{"formula": "Ge2BiSbTe5", "sg": "Cm", "xc": "PBE", "remark": "doubtful: it includes the strain energy of another functional's geometry", "formation energy referenced to the Cm phases of Ge2Bi2Te5 and Ge2Sb2Te5 [meV/atom]": 1.757}